First-principles data

(101) surface of α-cristobalite SiO₂ with a single-silanol density of 4.9 nm⁻², Mg atom (bonded to 4 N, and to O of the surface) of intact adsorbed bis(N,N'-diisopropylacetamidinato)magnesium, coverage 0.61 per nm²; r2SCAN ΔSCF on r2SCAN+rVV10 geometries (remark: its lab check passed, but had no case like this; its calibration, in a metal, may not carry over; at best metastable, as a reacted form is lower); Mg 2p3/2 binding energy (referenced to the vacuum level of the adsorbate-free surface, calibrated to one measured line): 55.74 eV
bare MgO(100), surface Mg atom (bonded to 5 O, and to N of the adsorbate; 0.1 Å above the adsorbate-free surface's top heavy atom; one of 3 alike) beside intact adsorbed Hf(NEtMe)4, coverage 0.71 per nm²; PBEsol ΔSCF on r2SCAN+rVV10 geometries (remark: its lab check passed, but had no case like this; its calibration, in a metal, may not carry over); Mg 2p3/2 binding energy (referenced to the vacuum level of the adsorbate-free surface, calibrated to one measured line): 53.43 eV
fluorinated m-HfO₂(1̄11) slab with 18.3 F atoms per nm² of surface, Mg atom (bonded to 6 C, and to F of the surface) of intact adsorbed MgCp2, coverage 0.76 per nm²; HSE06 ΔSCF on r2SCAN+rVV10 geometries (remark: its lab check passed, but had no case like this; the surface is metastable, as it has a lower form; partly dissociated, with a bond stretched by over 18%; its calibration, in a metal, may not carry over; a bond of the surface opens); Mg 2p3/2 binding energy (referenced to the vacuum level of the adsorbate-free surface, calibrated to one measured line): 57.89 eV